Calculated properties

At the HSE06 level, KLaBaF6 (P3) shows a lowest zone-centre optic mode frequency (negative when imaginary) of 29.56 cm^-1. According to EAM (force field), tetragonal Ti2CoAl8 (#123) has a lowest zone-centre optic mode frequency (negative when imaginary) of 70.68 cm^-1. According to SevenNet-l3i5 (machine-learned potential), tetragonal Ti2Ag4Ni2B (#139) has a lowest zone-centre optic mode frequency (negative when imaginary) of -102.7 cm^-1. At the r2SCAN level, tetragonal Cu3SbTe4 (#121) shows a lowest zone-centre optic mode frequency (negative when imaginary) of 53.24 cm^-1.